r²SCAN run on YMgRh2IrZn (space group Cmc21) finished: net magnetic moment μ = 0.0 Bohr magnetons per atom
r²SCAN run on tetragonal lanthanum titanium gold oxide (La2TiAu4O2) (space group P4/mmm) (remark: the magnetic order is undecided) finished: net magnetic moment μ = 0.0 Bohr magnetons per atom
r²SCAN run on tetragonal calcium magnesium nickel silicide (Ca4MgNiSi2) (space group I4/mcm) finished: excess of occupied over unoccupied states in the immediate vicinity of EF = -52 %, smaller of the densities of states just below and just above the Fermi level = 0.11 per eV per atom
r²SCAN run on tetragonal silver gallium iodide (AgGaI4) (space group I-4) finished: net magnetic moment μ = 0.0 Bohr magnetons per atom
r²SCAN+rVV10 run on rhombohedral InGeTe(0001) slab (space group R-3m) finished: surface energy = 0.1 J/m²
HSE06 run on orthorhombic palladium titanium oxide (PdTiO3) (space group Cmmm) finished: calculated smallest valence-to-conduction band separation at the same k-point = 1.14 eV, calculated Eg^SOC = 0.80 eV, crystallographic density Dx = 6.00 g/cc, energy relative to the most stable decomposition products = 160 meV per atom
r²SCAN run on La2MoO5 (space group Pnma) finished: bulk modulus B0 = 110 GPa
r²SCAN+U+rVV10 run on NiAl2O4 (space group R-3m) finished: ΔHf = -2.6 eV/atom; vs observed: NiAl2O4 (cubic, Fd-3m): formation enthalpy = -1939 kJ/mol (298 K)
r²SCAN run on rhombohedral Al3O3N(10-10) slab (space group R-3m) finished: ionization potential = 6.3 eV
HSE06 with spin-orbit coupling run on hexagonal gallium tin antimonide (GaSnSb) (space group P63mc) finished: energy gap Eg from HSE06 with spin-orbit interaction = 0.00 eV
r²SCAN run on triclinic yttrium copper oxide (Y3CuO5) (space group P-1) finished: cell volume per atom = 15 Å³/atom
r²SCAN run on rhombohedral intermetallic NbMoSn2 (space group R-3m) finished: net magnetic moment μ = 0.0 Bohr magnetons per atom
r²SCAN+rVV10 run on Ga4Bi3Sb (space group P-43m) finished: shear modulus = 27 GPa, elastic modulus = 68 GPa
r²SCAN+U run on monoclinic zinc iron indium oxide (ZnFeInO4) (space group Cm) finished: crystallographic density Dx = 5.99 g/cc, energy relative to the most stable decomposition products = 1 meV per atom
r²SCAN+U run on monoclinic nickel hafnium oxide (Ni2HfO4) (space group P21/c) finished: maximum magnetic moment on an individual atom = 1.67 Bohr magnetons, magnetization = 0.00 T, energy advantage of parallel spin alignment over the best alternative arrangement = -81 meV per magnetic atom
r²SCAN+U run on orthorhombic zinc titanium oxide (Zn4TiO5) (space group Cmc21) finished: ΔHf = -2.0 eV/atom
r²SCAN+U run on NiFe2O4 (space group C2/m) finished: maximum magnetic moment on an individual atom = 3.96 Bohr magnetons, magnetization = 0.32 T, energy advantage of parallel spin alignment over the best alternative arrangement = -185 meV per magnetic atom; vs observed: NiFe2O4 (inverse spinel, Fd-3m): ordered moment = 4.73 μB (for Fe, octahedral B site, neutron diffraction); NiFe2O4 (spinel, Fd-3m): saturation magnetisation = 0.339 T (298 K)
r²SCAN run on orthorhombic ZnGeO2 (space group P212121) finished: crystallographic density Dx = 4.87 g/cc, energy relative to the most stable decomposition products = 64 meV per atom, cohesive energy of the solid = 4.23 eV/atom
r²SCAN+rVV10 run on Bi2IrVTe6 (space group Pm) finished: net magnetic moment μ = 0.0 Bohr magnetons per atom
r²SCAN run on orthorhombic magnesium boride (Mg5B2) (space group Pmmm) finished: crystallographic density Dx = 2.04 g/cc, energy relative to the most stable decomposition products = 81 meV per atom, cohesive energy of the solid = 2.99 eV/atom, DOS at the Fermi level = 0.27 per eV per atom
r²SCAN run on tetragonal Tl4SiO4 (space group I-4) finished: calculated band gap = 2.5 eV
r²SCAN+rVV10 run on triclinic copper mercury tin oxide (Cu2Hg2SnO5) (space group P1) finished: cell volume per atom = 14 Å³/atom
r²SCAN run on triclinic barium scandium chromium nitride (Ba2ScCrN4) (space group P-1) finished: ΔHf = -1.1 eV/atom
r²SCAN+U run on rhombohedral iron molybdenum oxide (FeMo3O6) (space group R3) finished: maximum magnetic moment on an individual atom = 3.88 Bohr magnetons, magnetization = 0.00 T, energy advantage of parallel spin alignment over the best alternative arrangement = -236 meV per magnetic atom
r²SCAN run on MgGe2As2 (space group I41/amd) finished: crystallographic density Dx = 4.33 g/cc, energy relative to the most stable decomposition products = 67 meV per atom, cohesive energy of the solid = 3.27 eV/atom, DOS at the Fermi level = 0.13 per eV per atom
r²SCAN run on monoclinic Zr2Mn2Y2CaNaO12 (space group Cc) finished: bulk modulus B0 = 169 GPa
HSE06 run on monoclinic nickel tungsten oxide (NiW2O6) (space group P21/c) finished: cell volume per atom = 11 Å³/atom
AFQMC on cohesion (against r²SCAN) run on rhombohedral AlGaAsP (space group R3m) finished: AFQMC correction to E_coh = 0.08 eV/atom
r²SCAN run on orthorhombic barium molybdenum tin arsenide (Ba2MoSnAs4) (space group Pnma) finished: net magnetic moment μ = 0.0 Bohr magnetons per atom
r²SCAN run on orthorhombic lanthanum iron aluminum silicide (La2Fe4AlSi3) (space group Amm2) (remark: the magnetic order is undecided) finished: net magnetic moment μ = 0.0 Bohr magnetons per atom
r²SCAN run on KMn3CuAs3 (space group P4mm) finished: maximum magnetic moment on an individual atom = 3.93 Bohr magnetons, magnetization = 0.00 T, abs((N_↑ − N_↓)/(N_↑ + N_↓)) at EF = 0.00 %, energy advantage of parallel spin alignment over the best alternative arrangement = -343 meV per magnetic atom
r²SCAN run on TaMoFe4 (space group F-43m) finished: cell volume per atom = 13 Å³/atom